First-principles data

When lanthanum orthotantalate (space group C2/c) is calculated with r2SCAN, the ρ_calc is 7.70 g/cc and the energy relative to competing phases is 7 meV atom⁻¹.
We ran r2SCAN+rVV10 on yttrium beryllium germanide (YBeGe) (space group P6_3/mmc) and found that its ρ_calc is 5.29 g/cc, its energy relative to competing phases is -68 meV atom⁻¹, its cohesive energy Ec is 4.87 eV atom⁻¹ and its electronic DOS g(EF) is 0.39 per eV per atom.
We ran r2SCAN on the Ir-Zn compound Ir3Zn (space group Pm-3m) and found that its ρ_calc is 18.90 g/cc, its cohesive energy Ec is 5.66 eV atom⁻¹ and its electronic DOS g(EF) is 0.955 per eV per atom.
When TlAs4O6Br (space group P6/mmm) is calculated with optB86b-vdW, the ρ_calc is 5.13 g/cc and the energy relative to competing phases is -3 meV atom⁻¹.
When 2H delafossite silver cobaltite is calculated with r2SCAN+rVV10, the ρ_calc is 7.68 g/cc, the energy relative to competing phases is -107 meV atom⁻¹ and the cohesive energy Ec is 4.50 eV atom⁻¹.
When zirconium(I) chloride (space group R-3m) is calculated with r2SCAN+rVV10, the ρ_calc is 4.66 g/cc, the energy relative to competing phases is -57 meV atom⁻¹, the cohesive energy Ec is 5.23 eV atom⁻¹ and the electronic DOS g(EF) is 0.23 per eV per atom.
We ran r2SCAN on Y2NiIn (space group Cmcm) and found that its ρ_calc is 6.17 g/cc, its energy relative to competing phases is 37 meV atom⁻¹, its cohesive energy Ec is 4.32 eV atom⁻¹ and its electronic DOS g(EF) is 0.52 per eV per atom.
When Hf4NS (space group P6_3/mmc) is calculated with r2SCAN, the ρ_calc is 12.15 g/cc, the energy relative to competing phases is 27 meV atom⁻¹, the cohesive energy Ec is 6.77 eV atom⁻¹ and the electronic DOS g(EF) is 0.37 per eV per atom.
When Y4Ti3RuSi4 (space group P-42m) is calculated with r2SCAN, the ρ_calc is 4.96 g/cc, the energy relative to competing phases is 51 meV atom⁻¹ and the cohesive energy Ec is 5.39 eV atom⁻¹.
When bismuth orthophosphate (space group I4_1/amd) is calculated with r2SCAN, the ρ_calc is 6.43 g/cc, the energy relative to competing phases is 31 meV atom⁻¹ and the cohesive energy Ec is 4.87 eV atom⁻¹. When BiPO4 (P21/m) is measured, the density is 6.323 g/cm³.
When Sn2GeS6 (space group P-31m) is calculated with r2SCAN+rVV10, the ρ_calc is 4.19 g/cc, the energy relative to competing phases is 53 meV atom⁻¹ and the cohesive energy Ec is 3.70 eV atom⁻¹.
We ran r2SCAN+rVV10 on dithallium sulfide (space group P-3m1) and found that its ρ_calc is 8.13 g/cc, its energy relative to competing phases is 18 meV atom⁻¹, its cohesive energy Ec is 2.99 eV atom⁻¹ and its electronic DOS g(EF) is 0.06 per eV per atom. As measured, Tl2S (R-3) has a density of 8.4 g/cm³ and a cohesive energy of 2.52 eV per atom (heats of formation).
We ran r2SCAN on Li2CaO2 (space group P-3m1) and found that its ρ_calc is 2.75 g/cc, its energy relative to competing phases is 17 meV atom⁻¹ and its cohesive energy Ec is 4.64 eV atom⁻¹.
When nickel zinc germanide (Ni2ZnGe) (space group P2_1) is calculated with r2SCAN, the ρ_calc is 8.72 g/cc, the energy relative to competing phases is 16 meV atom⁻¹, the cohesive energy Ec is 3.91 eV atom⁻¹ and the electronic DOS g(EF) is 0.32 per eV per atom.
When potassium copper bismuth oxide (K6CuBiO2) (space group Cmmm) is calculated with r2SCAN+rVV10, the ρ_calc is 3.23 g/cc, the energy relative to competing phases is 7 meV atom⁻¹ and the cohesive energy Ec is 2.72 eV atom⁻¹.
We ran PBE on the Ba-Y-Ga compound BaY2Ga6 (space group P6/mmm) and found that its ρ_calc is 5.72 g/cc, its energy relative to competing phases is 15 meV atom⁻¹, its cohesive energy Ec is 3.48 eV atom⁻¹ and its electronic DOS g(EF) is 0.51 per eV per atom.